Computed values

2nd intermediate of V-O scission in V2O5 wet etching (etchant HF, water solvent, cluster model VO(OH)2-OVO(OH)2), 3 further explicit waters, etchant at 1 mol/L, a path on which the metal first binds the new group; at this point: with the bond whole and a new group other than water on the metal | ωB97M-V/SMD//B3LYP-D4 | V(central)–O(leaving) Wiberg index: 0.65 | IAO charge on the central V atom: 1.48 e | charge of the departing O atom in the intrinsic atomic orbital basis: -0.81 e | Wiberg bond order of the new V–F bond: 0.60